A (010)-oriented surface of orthorhombic La3Pb7 in Cmmm, no. 65 (13.0 Å film) was studied in PBE+rVV10L, where its work function equals 3.37 eV.

Within DFT-HSE06, the (10-10) surface of Sc2InN3 in P-3m1 (14.0 Å film) is found to have an electron affinity of 3.18 eV.

Within DFT-PBEsol, trigonal Au5CuSn6 in P-3m1, no. 164 is found to have a density of states within about 0.4 eV of the Fermi level of 0.333 states/eV per atom, a shear modulus (Hill average) of 25.28 GPa, a Young's modulus (Hill average) of 69.38 GPa, an elastic constant C11 of 112.1 GPa, an elastic constant C12 of 83.62 GPa and an elastic constant C13 of 65.52 GPa.

Within revPBE, a (101)-oriented surface of tetragonal CsMn2P2 in I4/mmm, no. 139 (10.9 Å film) is found to have a density of states within about 0.2 eV of the Fermi level of 0.536 states/eV per atom, a spin polarisation near the Fermi level of -43.31 % and a largest spin moment on one atom of 3.127 μB.

Within revTPSS, a substitutional Ta impurity at the Sn site in monoclinic SnSiO4 in P2_1, no. 4 (1 in 4) is found to have a net spin moment of the cell of 1 μB and a largest spin moment on one atom of 0.359 μB.

rhombohedral Hf2N2ClBr in R3m, no. 160 was studied in DFT-PBE, where its mean electron effective mass equals 0.96 m_e.

Within PET-OMat-S (machine-learned potential), a neutral vacant Al site (site 1 of 3) in trigonal GaAlP2 in P3m1, no. 156 (36-atom cell, from the pure elements) is found to have a formation energy of 4.76 eV.

YScV2Si4S4 in I4mm was studied in DFT-r2SCAN (remark: doubtful: it includes the strain energy of another functional's geometry), where its energy of mixing from ScVSi2S2 and YVSi2S2 in the P4mm structure equals 18.68 meV/atom.

Within DFT-PBE, a (010)-oriented surface of orthorhombic Mg2CdZnO4 in Amm2, no. 38 (12.0 Å film) is found to have a mean distance to the nearest neighbour of 1.983 Å, a distance between the film's outermost nuclei of 10.86 Å and a shortest distance between two atoms of 1.895 Å.

Within DFT-r2SCAN, a free-standing 2D crystal of In3Al2GaSe4Te2 is found to have a hole mass (harmonic mean over directions) of 0.311 m_e and an energy of mixing from In3Ga3Se4Te2 and In3Al3Se4Te2 as such sheets of 3.351 meV/atom.

monoclinic ZrTi3S2O6 in C2/m, no. 12 was studied in DFT-PBEsol (remark: doubtful: the cell and its end members may not have kept one structure), where its energy of mixing from ZrTi3O8 and ZrTi3S8 in the Cmmm structure equals 172.5 meV/atom.

A (100)-oriented surface of tetragonal La2Co2O3Se2 in I4/mmm, no. 139 (6.0 Å film) was studied in DFT-PBEsol (remark: not the ground state), where its surface energy equals 0.89 J/m2.